Computed values

r²SCAN+rVV10 run on orthorhombic RaFrP in Pnma, No. 62 finished: mean atoms-in-molecules (AIM) basin volume for Fr = 43.6 Å3, mean atoms-in-molecules (AIM) basin volume for Ra = 34.5 Å3, mean atoms-in-molecules (AIM) basin volume for P = 45.3 Å3
DFT-r2SCAN run on trigonal TiYSbO6 in P312, No. 149 finished: mean atoms-in-molecules (AIM) basin volume for Y = 12.9 Å3, mean atoms-in-molecules (AIM) basin volume for Ti = 6.8 Å3, mean atoms-in-molecules (AIM) basin volume for Sb = 8.8 Å3, mean atoms-in-molecules (AIM) basin volume for O = 14.0 Å3
DFT-r2SCAN run on tetragonal Zr5Hf2Sc in I4/mmm, No. 139 finished: mean atoms-in-molecules (AIM) basin volume for Sc = 13.4 Å3, mean atoms-in-molecules (AIM) basin volume for Hf = 28.2 Å3, mean atoms-in-molecules (AIM) basin volume for Zr = 23.0 Å3
DFT-r2SCAN run on Ta4Ga2CN in P-3m1 finished: mean atoms-in-molecules (AIM) basin volume for Ta = 14.0 Å3, mean atoms-in-molecules (AIM) basin volume for Ga = 17.2 Å3, mean atoms-in-molecules (AIM) basin volume for C = 10.4 Å3, mean atoms-in-molecules (AIM) basin volume for N = 10.2 Å3
r²SCAN+rVV10 run on C16H16N2O2S2 in C2/c finished: mean atoms-in-molecules (AIM) basin volume for C = 10.2 Å3, mean atoms-in-molecules (AIM) basin volume for H = 6.3 Å3, mean atoms-in-molecules (AIM) basin volume for O = 17.6 Å3, mean atoms-in-molecules (AIM) basin volume for N = 10.9 Å3, mean atoms-in-molecules (AIM) basin volume for S = 25.4 Å3
r²SCAN+U run on monoclinic MnBiSr3O6 in P21/c, No. 14 finished: mean atoms-in-molecules (AIM) basin volume for Sr = 16.6 Å3, mean atoms-in-molecules (AIM) basin volume for Bi = 22.3 Å3, mean atoms-in-molecules (AIM) basin volume for Mn = 7.8 Å3, mean atoms-in-molecules (AIM) basin volume for O = 14.7 Å3
DFT-r2SCAN run on BaPd2Si2 in C2/c finished: mean atoms-in-molecules (AIM) basin volume for Ba = 27.2 Å3, mean atoms-in-molecules (AIM) basin volume for Pd = 23.3 Å3, mean atoms-in-molecules (AIM) basin volume for Si = 17.2 Å3
r²SCAN+rVV10 run on C16H32Co3N6O16S2 in P-1 finished: mean atoms-in-molecules (AIM) basin volume for N = 10.5 Å3, mean atoms-in-molecules (AIM) basin volume for H = 4.9 Å3, mean atoms-in-molecules (AIM) basin volume for Co = 9.8 Å3, mean atoms-in-molecules (AIM) basin volume for C = 6.9 Å3, mean atoms-in-molecules (AIM) basin volume for O = 15.4 Å3, mean atoms-in-molecules (AIM) basin volume for S = 3.5 Å3
DFT-r2SCAN run on tetragonal Al3ZnNi4 in P4/mmm, No. 123 finished: mean atoms-in-molecules (AIM) basin volume for Ni = 16.3 Å3, mean atoms-in-molecules (AIM) basin volume for Zn = 11.4 Å3, mean atoms-in-molecules (AIM) basin volume for Al = 5.7 Å3
r²SCAN+U run on monoclinic CrCaKO4 in P21/m, No. 11 finished: mean atoms-in-molecules (AIM) basin volume for K = 20.5 Å3, mean atoms-in-molecules (AIM) basin volume for Ca = 12.1 Å3, mean atoms-in-molecules (AIM) basin volume for Cr = 7.6 Å3, mean atoms-in-molecules (AIM) basin volume for O = 17.8 Å3
r²SCAN+rVV10 run on cubic AmRbFr2Cl6 in Fm-3m, No. 225 finished: mean atoms-in-molecules (AIM) basin volume for Fr = 49.5 Å3, mean atoms-in-molecules (AIM) basin volume for Rb = 25.2 Å3, mean atoms-in-molecules (AIM) basin volume for Am = 19.2 Å3, mean atoms-in-molecules (AIM) basin volume for Cl = 38.0 Å3
DFT-r2SCAN run on tetragonal Co4YBaP4 in P4/mmm, No. 123 finished: mean atoms-in-molecules (AIM) basin volume for Ba = 24.9 Å3, mean atoms-in-molecules (AIM) basin volume for Y = 13.8 Å3, mean atoms-in-molecules (AIM) basin volume for Co = 11.6 Å3, mean atoms-in-molecules (AIM) basin volume for P = 18.4 Å3
DFT-r2SCAN run on cristobalite-like boron orthophosphate finished: mean atoms-in-molecules (AIM) basin volume for B = 1.1 Å3, mean atoms-in-molecules (AIM) basin volume for P = 2.6 Å3, mean atoms-in-molecules (AIM) basin volume for O = 14.8 Å3
r²SCAN+U run on monoclinic Np3Hg2KCl12 in C2/m, No. 12 finished: mean atoms-in-molecules (AIM) basin volume for K = 22.1 Å3, mean atoms-in-molecules (AIM) basin volume for Hg = 47.4 Å3, mean atoms-in-molecules (AIM) basin volume for Np = 19.5 Å3, mean atoms-in-molecules (AIM) basin volume for Cl = 34.7 Å3
DFT-r2SCAN run on tetragonal Ag2LaAs2 in I4/mmm, No. 139 finished: mean atoms-in-molecules (AIM) basin volume for La = 22.8 Å3, mean atoms-in-molecules (AIM) basin volume for Ag = 19.1 Å3, mean atoms-in-molecules (AIM) basin volume for As = 23.6 Å3
DFT-r2SCAN run on monoclinic Au6PdSc in C2/m, No. 12 finished: mean atoms-in-molecules (AIM) basin volume for Sc = 10.0 Å3, mean atoms-in-molecules (AIM) basin volume for Pd = 15.8 Å3, mean atoms-in-molecules (AIM) basin volume for Au = 18.8 Å3